Formula  System  Method  Remark  Integrated IR absorption intensity per cell, summed over both in-plane polarisations [km/mol]
hydroxylated (101) face of α-cristobalite SiO₂ with 4.9 OH nm⁻² present as single silanols  band of the bend of OH bonded to Si (mixed with the Si-O stretch of OH bonded to Si; motion of the slab's own bonds; the higher in wavenumber of 2 such; one mode per cell) at the reacting site before the step Ga-O-H* + HfCl4 → Ga-O-HfCl3* + HCl (earlier: GaMe3 binds at O-H and loses Me as CH4, then H2O replaces the grafted group's Me with OH, releasing CH4 (twice)), A_cell = 1.6 nm²  PBEsol  not checked against measurements; another conformer than in r2SCAN+rVV10; rough, from few k-points  90